Simulation summary

- tungsten silicide WSi$_2$ (space group I4/mmm), Ti on the W site: LAK + defect scattering theory (remark: not checked against measurements; only the initial slope, as a whole at.% may add far less; may not be converged with the cell's size) residual resistivity in the dilute limit (averaged over directions) 60.7 μΩ cm per at.%
- gaseous GeMe3(NCO), name: (isocyanato)trimethylgermane: ωB97M-V//ωB97X-D3(BJ) (remark: not checked against measurements) vertical ionization energy 10.04 eV, adiabatic ionization energy 9.49 eV